[DFT-r2SCAN] low-density non-crystalline InGaZnO4 (mass density 4.75 g/cm³), In atom (with a share of the trapped electrons; neighbours O at 2.03, 2.12 and 2.18 Å; nearest metal Ga at 2.83 Å; 3.03 Å from the defect) at interstitial H (charge -1; as a hydroxyl; nearest metals Ga at 2.6 Å, In at 2.9 Å, In at 3.0 Å, Ga at 3.8 Å and Zn at 3.8 Å) (remark: not checked against measurements; a learned potential made the glass; metals trap two of the electrons, and in HSE06 such forms are almost never as stable as charge +1; without the cell's charged background, about 0.2 eV higher per unit of positive charge; with the core hole its sign may differ): In 1s binding energy shift without final-state effects, relative to the In average in the defect-free film = -0.03 eV, initial-state In 1s core-level binding energy shift relative to the same atom in the defect-free structure = -0.26 eV